First-principles data

At the MACE-MPA-0+D3(BJ) (machine-learned potential) level, monoclinic Bi₂BaO₄ [C2/m] shows a mean atomic volume of 19.6 Å³ per atom. According to SevenNet-0 (machine-learned potential), orthorhombic Cd₂ZnCo₆Si₃ [Cmmm] has a mean atomic volume of 12.5 Å³ per atom.